Calculated properties

We ran r2SCAN+rVV10 on a single helium atom on a suspended single-layer 1H-WS2 membrane with one sulfur atom missing from its upper side (activated complex for permeation) and found that its calculated gap between the filled and empty levels at Γ (in a periodic sheet of 80 atoms) is 0.74 eV. When a Si-on-N antisite (Si_N) in beta-Si3N4 (charge -1, C1 but nearly Cs symmetry, atom: the defect's Si, with 3 Si as neighbours) is calculated with PBEsol at r2SCAN's lattice, the single-atom (Einstein) wavenumber (stiffest axis, with all other atoms held) is 515 cm-1. When the elementary step CH3C(C)C(C)CH2* + * → CH2C(C)C(C)CH2* + H* on Ru(10-15) is calculated with rev-vdW-DF2, the C-H distance in the transition state (breaking bond) is 1.55 Å, the magnitude of the transition state's imaginary frequency (rigid slab) is 911 cm-1, the net Bader charge on the adsorbate in the transition state is -1.30 e and the zero-point correction to the forward barrier is -0.17 eV. We ran transition-state theory on r2SCAN+rVV10 on the reaction SiCl3CH3(g) → SiCl2CH3* + Cl* (dissociative adsorption) at two neighbouring atoms of a step's edge (bare Si and bare Si) on H-covered 4H-SiC(000-1) with bilayer steps, apart from the reacting sites (A = 2.62 nm² per surface cell) (remark: this method missed its lab check on barriers; a barrierless path may exist; a higher saddle may lie on the way; a spin crossing wasn't calculated; a structure isn't fully relaxed; its electronic state is in doubt) and found that its log10 of the rate of crossing the barrier in s⁻¹ (from the gas at 1 Torr, per free site, 1100 °C) is 1.4, its log10 of the rate of crossing the barrier in s⁻¹ (from the gas at 1 Torr, per free site, 1350 °C) is 1.6 and its log10 of the rate of crossing the barrier in s⁻¹ (from the gas at 1 Torr, per free site, 1600 °C) is 1.7. When a single substitutional Mn impurity in the surface plane of Mo(110) is calculated with BEEF-vdW on rescaled rev-vdW-DF2 geometries (remark: the same calculation in rev-vdW-DF2 missed its lab check on pure metals), the substitution energy (Mn taken from a free Mn atom, Mo returned to solid Mo) is -3.41 eV and the segregation energy (from the like site 4.4 Å deep, negative if this site is favored) is -0.53 eV. When the reaction Mo(HN(CH3)2)(N(CH3)2)2N* → Mo(N(CH3)2)2N* + HN(CH3)2* on Mo/N-terminated β-Mo2N(001) is calculated with harmonic transition-state theory on rev-vdW-DF2 (remark: this method missed its lab check on barriers; only an estimate, as no saddle converged), the log10 of the forward rate constant in s⁻¹ (200 °C) is 0.6, the log10 of the forward rate constant in s⁻¹ (300 °C) is 3.0, the log10 of the forward rate constant in s⁻¹ (400 °C) is 4.8 and the log10 of the backward rate constant in s⁻¹ (300 °C, per site at unit coverages) is -1.1. We ran r2SCAN+rVV10 with HSE06 band edges on a Pt substitutional on Sn (Pt_Sn) in α-SnO (using elemental reference phases for the atomic chemical potentials) (remark: an unsure finite-size correction; not checked against measurements) and found that its formation energy with Fermi level in mid gap is 2.93 eV and its most stable charge with Fermi level in mid gap is 0.00 e. We ran ωB97M-V//r2SCAN+rVV10 on SiMe2(NMe2)2 adsorbed on fluorinated monoclinic HfO2(-111), with 18.3 F per nm² (molecularly adsorbed at 0.76 per nm²) (remark: not checked against measurements; the surface is metastable, as it has a lower form; a bond of the surface opens) and found that its adsorption energy (negative if bound) is -1.87 eV. We ran r2SCAN-D4//ωB97X-D3(BJ) on the removal of NH2 from gaseous La(NH2)3 to leave La(NH2)2 (remark: not checked against measurements) and found that its bond dissociation energy at 0 K is 3.84 eV. When a Zn atom (bonded to 4 O at 1.89 to 2.08 Å) in glassy InGaZnO4 (quenched, defect-free, sample ID 8) is calculated with HSE06 on r2SCAN geometries (remark: such values missed their lab check; a learned potential made the glass), the quadrupole coupling C_Q of ⁶⁷Zn is 21.6 MHz. We ran detailed balance with unit sticking on optB88-vdW//rev-vdW-DF2 on adsorbed Al(C2H5)2Cl on Al-terminated θ-CuAl2(001) (remark: the same calculation in rev-vdW-DF2 missed its lab check on binding energies) and found that its log10 of the desorption rate constant in s⁻¹ (200 °C) is 1.3, its log10 of the desorption rate constant in s⁻¹ (300 °C) is 4.0 and its log10 of the desorption rate constant in s⁻¹ (400 °C) is 6.0. We ran ωB97M-V/SMD//B3LYP-D4 on the aqueous cleavage of the Al-O bond of AlF2(H2O)-OAl(OH)2(H2O) (a cluster model of Al2O3) by F⁻ (3 further explicit waters, etchant at 1 mol/L, a path on which the metal first binds the new group) (remark: this method missed its lab check; the metal has fewer neighbors than in many solids, so may react far more easily than its film; the metal may hold too few waters; ωB97M-V's barriers on metals are below measured ones; forms with a further bridge, which can be much lower, were left out) and found that its Gibbs energy barrier at 25 °C (largest rise from the reactants or any minimum reached first) is 38.5 kJ/mol and its log10 of the Eyring rate per bond in s⁻¹ (25 °C, 1 mol/L of etchant) is 6.0.